Compound & Space group & System & Functional & Average DOS within approximately ±0.4 eV of the Fermi level [states/eV per atom] \\
\hline
Nb$_3$B$_4$ & C2/m & zirconium substitutional on niobium (ZrNb) (7-fold site), 1-in-15 replacement & SG4 & 0.291 \\